Computed values

At the r2SCAN meta-GGA level, Pd4GeSi3 (space group Pm, no. 6) (-2% biaxial strain in the (010) plane) shows a lattice constant a of 5.509 Å, a lattice constant b of 3.581 Å, a unit-cell parameter c of 6.049 Å, a volumetric mass density of 8.107 g/cm3, an average nearest-neighbor distance of 2.430 Å and a minimum first-shell coordination distance d_min of Pd of 2.412 Å.
At the DFT (PBEsol) level, Mg3SbAs (space group Cmme, no. 67) (at 1.5 GPa) shows a lattice constant a of 8.596 Å, a lattice constant b of 9.263 Å, a unit-cell parameter c of 6.304 Å, a volumetric mass density of 3.567 g/cm3 and an average nearest-neighbor distance of 2.677 Å.
According to DFT (PBE), Ti2ZrMoSi4 (space group Pm, no. 6) has a lattice constant a of 5.060 Å, a lattice constant b of 3.705 Å, a unit-cell parameter c of 6.575 Å, a volumetric mass density of 5.326 g/cm3, an average nearest-neighbor distance of 2.506 Å and a lattice parameter β (conventional cell) of 91.33 deg.
At the PBE+D3(BJ) level, TiSeS (space group P-3m1) (-0.8% uniaxial strain along [11-20]) shows a lattice constant a of 3.409 Å, a unit-cell parameter c of 11.41 Å, a volumetric mass density of 4.619 g/cm3, an average nearest-neighbor distance of 2.471 Å, a minimum first-shell coordination distance d_min of Se of 2.525 Å and a longest Se bond length in the first coordination shell of 2.530 Å.
At the DFT (PBEsol) level, KCuVN2 (space group P-4m2, no. 115) shows a lattice constant a of 3.491 Å, a unit-cell parameter c of 6.144 Å, a volumetric mass density of 4.028 g/cm3, an average nearest-neighbor distance of 2.133 Å, a minimum first-shell coordination distance d_min of N of 1.975 Å and a longest N bond length in the first coordination shell of 1.975 Å.
At the DFT (PBEsol) level, PbGe3Se4 (space group Cm, no. 8) (+2% biaxial strain in the (010) plane) shows a lattice constant a of 11.74 Å, a lattice constant b of 7.965 Å, a unit-cell parameter c of 4.157 Å, a volumetric mass density of 6.334 g/cm3, an average nearest-neighbor distance of 2.691 Å and a minimum first-shell coordination distance d_min of Se of 2.628 Å.
In the lab, Ag2CO3 (P21/m) at ambient pressure shows a density of 6077 kg/m³ (298 K). According to r2SCAN meta-GGA, Ag2CO3 (space group C2/m) (at 5 GPa) has a lattice constant a of 9.105 Å, a lattice constant b of 5.200 Å, a unit-cell parameter c of 6.462 Å, a volumetric mass density of 6.494 g/cm3, an average nearest-neighbor distance of 1.674 Å and a minimum first-shell coordination distance d_min of O of 1.290 Å.
At the DFT (PBE) level, BaFe2P3 (space group P-1, no. 2) shows a lattice constant a of 5.405 Å, a lattice constant b of 8.600 Å and a unit-cell parameter c of 11.03 Å.